Calculated properties

thermally activated ALD of Ir on the (111) face of iridium by dosing Ir(EtCp)(1,5-COD) and then H2, doses: 10 Pa for 2 s then 100 Pa for 10 s, with 5 s purges, cod: 1,5-cyclooctadiene | a mean-field microkinetic model on r2SCAN+rVV10//rev-vdW-DF2 (worse than guessing on published processes) (remark: this model missed its lab check; the model has no sink for the precursor's carbon, so any that stays limits growth; self-limited growth) | net GPC (Ir, 400 °C): 1.3 atoms/nm²